Simulation summary

compound	theory	remark	insulator density [g/cm³]	optical permittivity of the dielectric
film of a-MgSiO₃ on GaAs	r2SCAN	a learned potential made the glass; this method failed its lab check	2.592	2.401
film of a-Zn₀.₈La₀.₂O₁.₁ on MoSe₂ monolayer	r2SCAN	a learned potential made the glass; this method failed its lab check	5.590	4.070
film of a-Hf₀.₉P₀.₁O₂.₀₅ on SiGe₃	r2SCAN	a learned potential made the glass; this method failed its lab check	7.890	3.759
film of a-HfTiO₄ on InGaAs₂	r2SCAN	a learned potential made the glass; this method failed its lab check	6.182	4.397
film of a-B₀.₉Si₀.₁O₀.₃₄N₀.₈ on 4H-SiC	r2SCAN	a learned potential made the glass	1.848	2.858
film of a-Er₀.₅Ga₀.₅O₀.₉₁N₀.₃₉ on 4H-SiC	r2SCAN	a learned potential made the glass	7.300	4.298
film of a-Mg₀.₉Zn₀.₁O on 4H-SiC	r2SCAN	a learned potential made the glass	3.259	3.014
film of a-Y₀.₇Nb₀.₃O₁.₈ on 4H-SiC	r2SCAN	a learned potential made the glass	4.905	4.041
film of a-Sm₀.₆Hf₀.₄O₁.₇ on 4H-SiC	r2SCAN	a learned potential made the glass	7.897	4.033
film of a-LaScO₃ on GaN	r2SCAN	a learned potential made the glass	5.050	4.164
film of a-Ta₀.₆Al₀.₄O₁.₈N₀.₂ on GaN	r2SCAN	a learned potential made the glass	5.786	3.580
film of a-Zr₀.₆Hf₀.₄O₂ on Si	r2SCAN	a learned potential made the glass; this method failed its lab check	6.857	4.459
film of a-B₀.₉Mg₀.₁O₁.₄₅ on GaN	r2SCAN	a learned potential made the glass	1.690	2.022
film of a-Ge₀.₈Hf₀.₂O₂ on GaN	r2SCAN	a learned potential made the glass	4.309	2.730
film of a-Al₀.₅Y₀.₅O₁.₂₉N₀.₁₄ on Ge	r2SCAN	a learned potential made the glass; this method failed its lab check	4.053	3.421
film of a-Ga₀.₆Si₀.₄O₁.₀₃N₀.₄₄ on GaN	r2SCAN	a learned potential made the glass	3.767	3.192
film of a-Si₀.₈Be₀.₂O₁.₈ on 4H-SiC	r2SCAN	a learned potential made the glass	2.295	2.217
film of a-Ho₀.₆Hf₀.₄O₁.₇ on GaN	r2SCAN	a learned potential made the glass	8.724	3.883
film of a-Pr₀.₆La₀.₄O₁.₀₉N₀.₂₇ on 4H-SiC	r2SCAN	a learned potential made the glass	6.078	4.829
amorphous La0.5Ti0.5O1.07N0.46 on monolayer MoS2	r2SCAN	a learned potential made the glass; this method failed its lab check	5.058	5.132
amorphous Lu0.8Si0.2O1.6 on 4H-SiC	r2SCAN	a learned potential made the glass	7.930	3.351
amorphous Mg1O0.61N0.26 on InGaAs2	r2SCAN	a learned potential made the glass; this method failed its lab check	2.766	3.708
film of a-Si₀.₈P₀.₂O₂.₁ on GaAs	r2SCAN	a learned potential made the glass; this method failed its lab check	2.182	2.102
amorphous Mg0.8Ti0.2O1.2 on GaN	r2SCAN	a learned potential made the glass	3.196	3.314
film of a-BO₀.₉₁N₀.₃₉ on InGaAs₂	r2SCAN	a learned potential made the glass; this method failed its lab check	1.680	2.305
film of a-Nd₂O₃ on Si	r2SCAN	a learned potential made the glass; this method failed its lab check	6.466	4.085
film of a-Hf₀.₈Ti₀.₂O₂ on 4H-SiC	r2SCAN	a learned potential made the glass	7.805	4.188
film of a-Lu₂O₃ on Ge	r2SCAN	a learned potential made the glass; this method failed its lab check	9.266	3.665
film of a-Mg₀.₈La₀.₂O₁.₁ on 4H-SiC	r2SCAN	a learned potential made the glass	3.925	3.282
film of a-Ga₀.₆Mg₀.₄O₁.₁₁N₀.₁₂ on GaN	r2SCAN	a learned potential made the glass	4.339	3.409
amorphous Ga0.9Zr0.1O1.55 on GaSb	r2SCAN	a learned potential made the glass; this method failed its lab check	5.057	3.526
film of a-Mg₀.₇Zr₀.₃O₁.₃ on GaN	r2SCAN	a learned potential made the glass	3.918	3.462